Calculated properties

Compound & Theory & Remark & Hopping diffusion barrier in the second easiest direction [eV] \\
\hline
single P atom adsorbed on clean InAs(110) & rev-vdW-DF2 & the same calculation in r2SCAN+rVV10 missed its lab check on barriers; the adatom is metastable, as it's lower once it enters or rearranges the surface; it may sink or react before it hops & 1.068 \\